compound & symmetry & system & method & result \\
\hline
rhombohedral AlBN2(11-20) slab & R3m, no. 160 & thickness t = 8.5 Å & GW (G0W0@r2SCAN) & theoretical band gap 4.48 eV \\
orthorhombic BaSc2HfO6 (barium scandium hafnium oxide) & Pmc2_1, no. 26 & F-for-O substitution (FO) (site 3 of 4), doped with 4.17% fluorine & vdW-DF3-opt2 & theoretical widest gap near the Fermi level 3.620 eV; theoretical gap between filled and empty levels 0.000 eV \\